Simulation summary

We ran r2SCAN meta-GGA on the (0 0 1) face of Rh-Pt compound Rh5Pt2 in No. 139 and found that its work function is 5.58 eV.

When the (2 1 1) face of L12 TiZn3 is calculated with r2SCAN meta-GGA, the work function is 3.98 eV.

We ran r2SCAN meta-GGA on the (1 1 0) face of Zr-Cu-Au compound ZrCuAu in No. 107 and found that its work function is 4.25 eV.

When the (201) surface of Zr4CuGe in P4/mcc is calculated with r2SCAN meta-GGA, the work function is 3.54 eV.

We ran r2SCAN meta-GGA on the (2 1 0) face of scandium molybdenum silicide ScMoSi in No. 62 and found that its work function is 4.29 eV.

We ran r2SCAN+rVV10 on the (0001) face of gallium selenide Ga3Se4 in No. 166 and found that its work function is 5.16 eV.

When the (1 5 1) face of Ta-Au compound Ta5Au in No. 65 is calculated with DFT (PBEsol), the work function is 4.41 eV.

When the (0001) face of Sn4Sb2P in No. 166 is calculated with r2SCAN+rVV10, the work function is 4.72 eV.

We ran r2SCAN meta-GGA on the (2 2 3) face of Sr-Pd-Sn compound Sr2PdSn6 in No. 64 and found that its work function is 3.76 eV.

When the (30-31) face of CaCu5-type ThFe5 is calculated with r2SCAN meta-GGA, the work function is 3.62 eV.

We ran r2SCAN meta-GGA on the (01-18) surface of Ir3Al4 in R-3m and found that its work function is 4.77 eV.

We ran r2SCAN meta-GGA on the (01-12) face of Cr-Mn-Ga compound Cr2Mn3Ga in No. 164 and found that its work function is 4.48 eV.

When the (11-22) face of nickel bismuth telluride Ni2BiTe in No. 187 (no spin) is calculated with RPBE, the work function is 4.03 eV.

We ran r2SCAN+rVV10 on the (1 1 1) face of B2 OsAl and found that its work function is 4.97 eV.

When the (100) surface of PtPb2 in I4/mcm is calculated with r2SCAN+rVV10, the work function is 3.74 eV.

When the (0001) face of manganese rhodium germanide MnRh4Ge2 in No. 166 is calculated with r2SCAN meta-GGA, the work function is 4.24 eV.

When the (0 1 0) face of Ti-Pd-Pt compound Ti2Pd2Pt in No. 63 is calculated with r2SCAN+rVV10, the work function is 4.52 eV.

We ran r2SCAN meta-GGA on the (10-10) face of Sc-Ir-Al compound Sc2Ir3Al in No. 164 and found that its work function is 3.48 eV.

We ran DFT (PBEsol) on the (4 0 1) face of hafnium zirconium nitride Hf5Zr2N2 in No. 12 and found that its work function is 3.71 eV.

We ran r2SCAN meta-GGA on the (10-11) face of bismuth cobalt oxide BiCo2O6 in No. 162 and found that its work function is 6.42 eV.

When the (1 3 1) face of Ba-Cu-Ga compound Ba3CuGa2 in No. 15 is calculated with DFT (PBEsol), the work function is 2.71 eV.

We ran r2SCAN+rVV10 on the (2 2 1) face of zirconium rhodium boride ZrRh3B in No. 221 and found that its work function is 4.49 eV.

When the (1 0 2) face of Th-Pd compound ThPd in No. 62 is calculated with r2SCAN meta-GGA, the work function is 3.27 eV.

When the (1 1 0) face of strontium copper antimonide SrCu2Sb2 in No. 129 is calculated with r2SCAN+rVV10, the work function is 3.93 eV.